First-principles data

crystal, symmetry, functional, result
SrAg2Au3, P6/mmm, r²SCAN, unscreened plasma energy of free electrons 6.03 eV; least unscreened plasma energy over polarisations 5.37 eV; lowest plasmon 2.72 eV; width of clear window above plasmon 0.00 eV; plasmonic quality −ε1/ε2 at 633 nm 1.7; sunlight absorbed by an opaque piece 27 %
LaAlBi2, "P6/mmm, No. 191", r2SCAN+rVV10, unscreened plasma energy of free electrons 3.03 eV; least unscreened plasma energy over polarisations 2.04 eV; lowest plasmon 13.39 eV; plasmonic quality −ε1/ε2 at 633 nm 0.07; sunlight absorbed by an opaque piece 42 %; daylight through a 10 nm film 27 %
Nb4Zn5, "I4/mmm, No. 139", r²SCAN, unscreened plasma energy of free electrons 3.92 eV; least unscreened plasma energy over polarisations 2.81 eV; lowest plasmon 17.12 eV; sunlight absorbed by an opaque piece 43 %; daylight through a 10 nm film 22 %; width of hyperbolic range 0.00 eV
BaMg2Sn2, "P4/nmm, No. 129", r²SCAN, unscreened plasma energy of free electrons 4.18 eV; least unscreened plasma energy over polarisations 0.51 eV; lowest plasmon 11.14 eV; sunlight absorbed by an opaque piece 49 %; daylight through a 10 nm film 22 %; width of hyperbolic range 0.83 eV
CaY3Ir8, R3m, r²SCAN, unscreened plasma energy of free electrons 3.02 eV; lowest plasmon 12.63 eV; plasmonic quality −ε1/ε2 at 633 nm 0.38; sunlight absorbed by an opaque piece 33 %; daylight through a 10 nm film 13 %; width of hyperbolic range 0.00 eV
Sc2ZrPt9, P4/mmm, r²SCAN, unscreened plasma energy of free electrons 4.12 eV; least unscreened plasma energy over polarisations 4.05 eV; lowest plasmon 12.39 eV; sunlight absorbed by an opaque piece 44 %; daylight through a 10 nm film 11 %; width of hyperbolic range 0.00 eV
MgPtSn2, "Cmcm, No. 63", r²SCAN, unscreened plasma energy of free electrons 4.63 eV; least unscreened plasma energy over polarisations 4.38 eV; lowest plasmon 14.52 eV; plasmonic quality −ε1/ε2 at 633 nm 0.15; sunlight absorbed by an opaque piece 37 %; daylight through a 10 nm film 18 %
Ga12Al6Ge, "R-3, No. 148", r²SCAN, unscreened plasma energy of free electrons 6.43 eV; lowest plasmon 14.20 eV; plasmonic quality −ε1/ε2 at 633 nm 1.4; sunlight absorbed by an opaque piece 16 %; daylight through a 10 nm film 13 %; width of hyperbolic range 0.00 eV
CaYGa6, "Pmm2, No. 25", r²SCAN, unscreened plasma energy of free electrons 4.95 eV; least unscreened plasma energy over polarisations 3.20 eV; lowest plasmon 13.63 eV; plasmonic quality −ε1/ε2 at 633 nm 0.36; sunlight absorbed by an opaque piece 32 %; daylight through a 10 nm film 16 %
Fe6AlGe, "P4/mmm, No. 123", r²SCAN, unscreened plasma energy of free electrons 5.93 eV; lowest plasmon 19.54 eV; plasmonic quality −ε1/ε2 at 633 nm 0.17; sunlight absorbed by an opaque piece 38 %; daylight through a 10 nm film 27 %; width of hyperbolic range 0.00 eV
La2NiAu3Sn4, P-4m2, r²SCAN, unscreened plasma energy of free electrons 4.33 eV; least unscreened plasma energy over polarisations 3.27 eV; lowest plasmon 12.24 eV; plasmonic quality −ε1/ε2 at 633 nm 0.12; sunlight absorbed by an opaque piece 42 %; daylight through a 10 nm film 27 %
Hf5ZnSb3, "P6_3/mcm, No. 193", r²SCAN, unscreened plasma energy of free electrons 2.79 eV; least unscreened plasma energy over polarisations 2.65 eV; lowest plasmon 18.48 eV; sunlight absorbed by an opaque piece 44 %; daylight through a 10 nm film 24 %; width of hyperbolic range 0.00 eV
Hf2MoAu, "P4/mmm, No. 123", r²SCAN, unscreened plasma energy of free electrons 4.90 eV; least unscreened plasma energy over polarisations 4.72 eV; lowest plasmon 13.98 eV; sunlight absorbed by an opaque piece 44 %; daylight through a 10 nm film 26 %; width of hyperbolic range 0.00 eV
La3Cu2Zn2P4, "P-3m1, No. 164", r²SCAN, unscreened plasma energy of free electrons 2.98 eV; least unscreened plasma energy over polarisations 1.90 eV; lowest plasmon 0.86 eV; width of clear window above plasmon 0.00 eV; sunlight absorbed by an opaque piece 59 %; daylight through a 10 nm film 36 %
HfNb2Ga, "Cmcm, No. 63", r²SCAN, unscreened plasma energy of free electrons 4.29 eV; least unscreened plasma energy over polarisations 3.06 eV; lowest plasmon 18.94 eV; plasmonic quality −ε1/ε2 at 633 nm 0.18; sunlight absorbed by an opaque piece 37 %; daylight through a 10 nm film 22 %
Y3ScPd12, "P4/mmm, No. 123", r²SCAN, unscreened plasma energy of free electrons 4.46 eV; lowest plasmon 9.46 eV; sunlight absorbed by an opaque piece 50 %; daylight through a 10 nm film 17 %; width of hyperbolic range 0.00 eV; mean interband ε2 from 800 to 2500 nm 6.4